DFT results

Within DFT (r2SCAN), cubic PRhSe (P2$_{1}$3) is found to have a magnetic moment of 0.00 μB/atom.
Within r2SCAN+U, monoclinic Fe$_{7}$MnO$_{32}$P$_{8}$ (Pm) is found to have a volume of 11.5 Å³/atom.
Hf2CoAs (P21/m) was studied in DFT (r2SCAN), where its computed band gap equals 0.00 eV.
orthorhombic Ga$_{4}$Sr$_{3}$Zn$_{4}$ (Immm) was studied in DFT (r2SCAN), where its bulk modulus equals 50 GPa.
MgCu2-type W$_{2}$Zr was studied in DFT (PBEsol), where its bulk modulus equals 226 GPa.
orthorhombic GeSiZr$_{3}$(130) surface (Cmmm) was studied in DFT (r2SCAN), where its surface energy equals 2.17 J/m2.
The (11-1) surface of Ti4CO5 (C2) (slab: large) was studied in BEEF-vdW, on RPBE's structures, where its adsorption energy of H by BEEF-vdW equals -0.55 eV.
tetragonal Ba$_{3}$O$_{12}$SrTi$_{4}$(310) surface (I4mm) was studied in band alignment (HSE06, as a correction to r2SCAN+rVV10), where its limiting barrier from silicon by HSE06 equals 1.03 eV, its barrier for holes from silicon by HSE06 at the most stable face equals 1.03 eV and its barrier for electrons from silicon by HSE06 at the most stable face equals 1.16 eV.
AgCuIn2Sn2S8 (Imm2) was studied in r2SCAN+rVV10, where its magnetic moment equals 0.00 μB/atom.
tetragonal N$_{2}$ScZr (P4/mmm) was studied in r2SCAN, at 300 K with vibrations, where its volume at 300 K with vibrations by r2SCAN equals 11.80 Å³ per atom.
Within DFT (r2SCAN), orthorhombic BaS$_{4}$Sc$_{2}$(001) surface (Pnma) is found to have a surface energy of 0.73 J/m2.
Within hybrid DFT (HSE06), hexagonal BeNaSb (P6$_{3}$/mmc) is found to have a computed band gap of 1.48 eV.
Zr27TiTe26 (P-6m2) was studied in DFT (r2SCAN), where its formation energy equals -0.95 eV/atom.
Within DFT (r2SCAN), rhombohedral B$_{6}$CdHfO$_{18}$Sr$_{6}$ (R$\bar{3}$) is found to have an electronic permittivity by r2SCAN of 3.12.
Within r2SCAN+rVV10, orthorhombic AlBiSe$_{3}$ (Cmc2$_{1}$) is found to have a density of 5.54 g/cm³, an energy above competing phases of 23 meV/atom and a cohesive energy of 3.57 eV/atom.
tetragonal MoSi (P4/nmm) was studied in DFT (r2SCAN), where its magnetic moment equals 0.00 μB/atom.